Simulation summary

When triclinic HZO(101) [baddeleyite (-101)]/monoclinic germanium disulfide (001) is calculated with r2SCAN+rVV10 with HSE06 band edges, the valence offset (film less substrate) is -0.45 eV and the conduction offset (film less substrate) is 1.45 eV.
When F-43m AlP(100) on P4/nmm SnO(001) is calculated with r2SCAN+rVV10 with HSE06 band edges, the valence offset (film less substrate) is -0.29 eV and the conduction offset (film less substrate) is 1.73 eV.
When spinel magnesium scandium sulfide (100)/cubic Sc$_4$C$_3$(100) is calculated with r2SCAN+rVV10 with HSE06 band edges, the valence offset (film less substrate) is -2.43 eV and the conduction offset (film less substrate) is -0.80 eV.
We ran r2SCAN+rVV10 with HSE06 band edges on rhombohedral RbHoO$_2$(0001)/cubic lead sulfide (100) (remark: 4f levels left out) and found that its valence offset (film less substrate) is 0.32 eV.